First-principles data

Na at an interstitial site in cubic gallium arsenide was studied in r2SCAN meta-GGA, where its net atomic charge of Na from Bader analysis, defect charge state +1 equals 0.80 e.
Within r2SCAN meta-GGA, Na at an interstitial site in zincblende Ge0.5Si0.5 is found to have a net atomic charge of Na from Bader analysis, defect charge state +1 of 0.78 e.
Within r2SCAN meta-GGA, Na at an interstitial site in silicon carbodiimide nitride (Aea2, No. 41) is found to have a net atomic charge of Na from Bader analysis, defect charge state +1 of 0.89 e.
Na incorporated on the Al sublattice in CuAu-I Ga0.5Al0.5As (ordered phase of the alloy) was studied in r2SCAN meta-GGA, where its net atomic charge of Na from Bader analysis, defect charge state -2 equals 0.78 e.
Within r2SCAN meta-GGA, Na at an interstitial site in α-quartz silica (P3221, No. 154) is found to have a net atomic charge of Na from Bader analysis, defect charge state +1 of 0.88 e.
Within r2SCAN meta-GGA, interstitial Na in diamond-cubic Ge (Fd-3m) is found to have a net atomic charge of Na from Bader analysis, defect charge state +1 of 0.79 e.
Within r2SCAN meta-GGA, Na at an interstitial site in zirconium dioxide (P42/nmc, No. 137) is found to have a net atomic charge of Na from Bader analysis, defect charge state +1 of 0.82 e.
Within r2SCAN meta-GGA, Na incorporated on the Sc sublattice in ordered Sc0.125Al0.875N (Cm, No. 8) (ordered phase of the alloy) (remark: this charge state isn't settled) is found to have a net atomic charge of Na from Bader analysis, defect charge state +4 of 0.86 e and a net atomic charge of Na from Bader analysis, defect charge state -2 of 0.80 e.
Within r2SCAN meta-GGA, Na incorporated on the La sublattice in A-type lanthana is found to have a net atomic charge of Na from Bader analysis, defect charge state 0 of 0.87 e and a net atomic charge of Na from Bader analysis, defect charge state -2 of 0.87 e.
Within r2SCAN meta-GGA, Na incorporated on the Ga sublattice in indium gallium zinc oxide (R3m, No. 160) is found to have a net atomic charge of Na from Bader analysis, defect charge state 0 of 0.85 e and a net atomic charge of Na from Bader analysis, defect charge state -2 of 0.85 e.
Within r2SCAN meta-GGA, interstitial Na in wurtzite AlN (P63mc) is found to have a net atomic charge of Na from Bader analysis, defect charge state +1 of 0.76 e.
Within r2SCAN meta-GGA, Na at an interstitial site in β-molybdenum disilicide (P6222, No. 180) (remark: may be far off, from a poor partition) is found to have a net atomic charge of Na from Bader analysis, defect charge state +1 of 0.70 e and a net atomic charge of Na from Bader analysis, defect charge state 0 of 0.70 e.
Na incorporated on the Al sublattice in YAG (YAG) (Wyckoff 16a site, 6-fold coordinated by O, mean neighbour distance 1.92 Å) was studied in r2SCAN meta-GGA, where its net atomic charge of Na from Bader analysis, defect charge state 0 equals 0.85 e and its net atomic charge of Na from Bader analysis, defect charge state -2 equals 0.85 e.